| Formula | Symmetry | Case | Method | Work function [eV] |
|---|---|---|---|---|
| Mg2NiAg | Fm-3m | (110)-oriented surface, t_film = 8.9 Å | HLE17 | 4.24 |
| NiZn13 | C2/m | (110)-oriented surface, t_film = 12.0 Å | r2SCAN meta-GGA | 4.55 |